Simulation summary

MnCo2FeN (P4/mmm) / PET-OMat-S (machine-learned potential) / modulus of rigidity (Hill average) 80.76 GPa / E_Hill 210.5 GPa / elastic stiffness coefficient c11 307.7 GPa / elastic stiffness coefficient c12 122.0 GPa / elastic stiffness coefficient c13 99.90 GPa / elastic stiffness coefficient c33 348.4 GPa
HgBe3S3Se (R3m) / PET-OMAD-S (machine-learned potential) / modulus of rigidity (Hill average) 41.07 GPa / E_Hill 104.2 GPa / elastic stiffness coefficient c11 122.6 GPa / elastic stiffness coefficient c12 41.77 GPa / elastic stiffness coefficient c13 43.88 GPa / elastic stiffness coefficient c33 184.2 GPa
BaAu3 (R-3m) / PET-OMat-S (machine-learned potential) / modulus of rigidity (Hill average) 17.35 GPa / E_Hill 47.01 GPa / elastic stiffness coefficient c11 102.3 GPa / elastic stiffness coefficient c12 64.20 GPa / elastic stiffness coefficient c13 22.29 GPa / elastic stiffness coefficient c33 80.30 GPa
HgBe2ZnS2Se2 (Cmm2) / MACE-MPA-0 (machine-learned potential) / modulus of rigidity (Hill average) 31.75 GPa / E_Hill 82.18 GPa / highest zone-center phonon frequency of the computed cell 481.5 cm^-1 / ΔE_mix vs. Cmm2 HgZn3S2Se2 and Cmm2 HgBe3S2Se2 -6.129 meV per atom / ν_VRH 0.294 / isotropic aggregate VP 4.580 km s⁻¹
InGa2PBi2 (P3m1) / PET-MAD-S 1.6 (machine-learned potential) / modulus of rigidity (Hill average) 21.52 GPa / E_Hill 55.57 GPa / elastic stiffness coefficient c11 69.16 GPa / elastic stiffness coefficient c12 28.15 GPa / elastic stiffness coefficient c13 29.12 GPa / elastic stiffness coefficient c33 91.19 GPa
Pb4SnTe5 (I4/mmm) / GFN1-xTB (tight binding) / modulus of rigidity (Hill average) 50.27 GPa / E_Hill 128.6 GPa / elastic stiffness coefficient c11 169.6 GPa / elastic stiffness coefficient c12 140.3 GPa / elastic stiffness coefficient c13 -17.41 GPa / elastic stiffness coefficient c33 324.4 GPa
Y4HfZr3Sb4 (C2/m) / SevenNet-0 (machine-learned potential) / modulus of rigidity (Hill average) 25.31 GPa / E_Hill 68.85 GPa / highest zone-center phonon frequency of the computed cell 155.5 cm^-1 / ΔE_mix vs. I4/mmm YZrSb and I4/mmm YHfSb -0.739 meV per atom / ν_VRH 0.360 / isotropic aggregate VP 4.052 km s⁻¹
K2PbSnSb2 (P3m1) / PBEsol / modulus of rigidity (Hill average) 12.47 GPa / E_Hill 31.41 GPa / elastic stiffness coefficient c11 42.82 GPa / elastic stiffness coefficient c12 15.57 GPa / elastic stiffness coefficient c13 13.92 GPa
Mg2SeTe (P3m1) / r2SCAN / modulus of rigidity (Hill average) 15.25 GPa / E_Hill 40.87 GPa / elastic stiffness coefficient c11 64.61 GPa / elastic stiffness coefficient c12 34.57 GPa / elastic stiffness coefficient c13 29.14 GPa
VHf2MoC4 (Pmmm) / MACE-MPA-0 (machine-learned potential) / modulus of rigidity (Hill average) 182.6 GPa / E_Hill 452.0 GPa / ν_VRH 0.238 / isotropic aggregate VP 7.191 km s⁻¹ / transverse acoustic velocity vT in polycrystalline form 4.218 km s⁻¹ / Debye temperature from elastic wave velocities 623.0 K
ordered Ta0.5Nb3.5Al0.5Ga0.5Ge (P1) / PET-MAD-S 1.6 (machine-learned potential) / modulus of rigidity (Hill average) 101.0 GPa / E_Hill 251.2 GPa / highest zone-center phonon frequency of the computed cell 406.3 cm^-1 / ΔE_mix vs. P422 Ta8AlGaGe2 and P422 Nb8AlGaGe2 -0.065 meV per atom / ν_VRH 0.243 / isotropic aggregate VP 5.842 km s⁻¹
WTi4C5 (P-6m2) / MACE-MPA-0 (machine-learned potential) / modulus of rigidity (Hill average) 61.69 GPa / E_Hill 172.2 GPa / elastic stiffness coefficient c11 450.9 GPa / elastic stiffness coefficient c12 207.3 GPa / elastic stiffness coefficient c13 164.2 GPa / elastic stiffness coefficient c33 496.0 GPa
YAsO3 (R3m) / PET-MAD-S 1.6 (machine-learned potential) / modulus of rigidity (Hill average) 22.04 GPa / E_Hill 60.21 GPa / elastic stiffness coefficient c11 146.5 GPa / elastic stiffness coefficient c12 95.18 GPa / elastic stiffness coefficient c13 51.51 GPa / elastic stiffness coefficient c33 69.04 GPa
PtAl7 (P-1) / PET-OMAD-S (machine-learned potential) / modulus of rigidity (Hill average) 35.21 GPa / E_Hill 94.56 GPa / ν_VRH 0.343 / isotropic aggregate VP 5.351 km s⁻¹ / transverse acoustic velocity vT in polycrystalline form 2.616 km s⁻¹ / Debye temperature from elastic wave velocities 350.9 K
ordered Sr0.5Ca0.5Mn2P2 (Cmmm) / MACE-MPA-0 (machine-learned potential) (remark: doubtful: it relaxed to a cell whose proportions differ from the given one's by over 8%) / modulus of rigidity (Hill average) 41.62 GPa / E_Hill 106.8 GPa / highest zone-center phonon frequency of the computed cell 350.1 cm^-1 / ΔE_mix vs. I4/mmm CaMn2P2 and I4/mmm SrMn2P2 21.22 meV per atom / ν_VRH 0.282 / isotropic aggregate VP 5.383 km s⁻¹
LiSr2AgO4 (P4/mmm) / PBEsol / modulus of rigidity (Hill average) 51.24 GPa / E_Hill 130.4 GPa / elastic stiffness coefficient c11 237.0 GPa / elastic stiffness coefficient c12 50.73 GPa / elastic stiffness coefficient c13 33.18 GPa